r2SCAN+U gives Fe$_3$Pu(BO$_3$)$_4$ (space group #5) a sizes of spin moments (with spin-orbit coupling, Fe) of 4.01 μB and a sizes of spin moments (with spin-orbit coupling, Pu) of 4.26 μB. r²SCAN gives Y3PtAgAuIn3 (space group P-6) a permittivity at 633 nm (ε1) of -1.6 and a permittivity at 633 nm (ε2) of 23. r2SCAN+rVV10 gives TaMo$_2$Se$_6$ (space group #12) a field gradient Vzz (Ta) of -15.2 ×10²¹ V/m², a field gradient's asymmetry (Ta) of 0.03, a quadrupole coupling size (Ta) of 1166 MHz, a highest NQR line (Ta) of 250 MHz, a field gradient Vzz (Mo) of -8.85 ×10²¹ V/m² and a field gradient's asymmetry (Mo) of 0.07. r2SCAN+rVV10 predicts that Br6 Gd1 Tl3 (space group No. 5) has an energy of formation of -1.4 eV/atom. HSE06 predicts that TaNb$_2$Te$_4$Se$_2$ (space group #156) has a sizes of the largest moments within atomic spheres (Nb) of 0.66 μB and a sizes of the largest moments within atomic spheres (Ta) of 0.44 μB. r2SCAN+rVV10 predicts that AgGa$_2$Se$_4$ (space group #111) has a shear modulus of 13.7 GPa, a Young's modulus of 37.1 GPa, a Poisson ratio of 0.36, a density of 5.37 g/cm³, a hydrostatic bulk modulus of 42.3 GPa and a universal anisotropy index of 1.2. r²SCAN gives SrCa$_4$P$_8$ (space group #12) a volume of 23 Å³/atom. r2SCAN+rVV10 shifted to the HSE06 gap gives C$_6$H$_{20}$Cl$_2$N$_4$O$_4$S (space group #15) an onset of direct absorption at 1 per μm of 6.30 eV, a computed onset above band gap of 0.55 eV, an onset of direct absorption at 10 per μm of 8.58 eV, a direct absorption at 589 nm of 0.00 per μm and an efficiency of an ideal solar cell 0.5 μm thick by direct absorption of 0.0 %.